Computed values

## Ba2Zn3As2O2 (No. 139)
SevenNet-0 (machine-learned potential) results
energy of formation: -1.3 eV/atom

## MnCu3 (No. 65), uniaxial [010] strain of -1.5%
PBEsol results
remark: not the ground state
net moment: 0.9 μB/atom

## InGaAlP3 (No. 44), (001)-plane biaxial strain: +2%
PBEsol results
remark: without LO-TO splitting
top optical phonon: 410 cm-1

## Rb2KAlF6 (No. 225)
PBEsol results
mean electron mass: 0.49 m_e

## Ti3Co3Ge2Si (No. 174), +3% shear deformation between [11-20] and [1-100]
PBEsol results
density of states within about 0.2 eV of the Fermi level: 0.776 states/eV per atom
energy relative to the unstrained cell: 3.327 meV/atom
shear stress: 2.730 GPa

## TiAl (No. 187)
PBE results
energy of formation: -0.3 eV/atom
experiment: TiAl (P4/mmm): formation enthalpy -72.8 kJ/mol (298 K)

## ordered In0.8Ga0.2P0.4Sb0.6 (No. 160)
PBE results
energy of formation: -0.1 eV/atom

## TiTaVSi6 (P2)
PET-OMat-S (machine-learned potential) results
energy of formation: -0.5 eV/atom

## Co3PdFe2 (No. 156)
MACE-MPA-0 (machine-learned potential) results
bulk modulus: 174 GPa

## ordered In0.5Al0.5BP2 (No. 38), uniaxial [001] strain of +2%, laterally clamped
PBE results
mean electron mass: 0.52 m_e

## Gd2Ir3Ga9 (No. 63)
PBE+U results
largest spin moment on one atom: 6.920 μB

## Pb2SeS (P4/mmm), +2.4% uniaxial strain along [001]
PBE results
mean transverse strain: -0.260 %

## BiSc3Se3Te3, freestanding sheet
r²SCAN results
energy of formation: -1.3 eV/atom

## TiNbSi4 (No. 22), (001) biaxial strain, ε_∥ = -2.25%, ε_⊥ = 0
PBEsol results
mean distance to the nearest neighbour: 2.520 Å
shortest distance from Ti to its first shell of neighbours: 2.544 Å
longest distance from Ti to its first shell of neighbours: 3.167 Å

## NaRu3Si2 (No. 191)
PBE results
calculated band gap: 0.0 eV

## ordered AgI0.5Br0.5 (No. 129)
PET-MAD-S 1.6 (machine-learned potential) results
remark: without LO-TO splitting
top optical phonon: 136 cm-1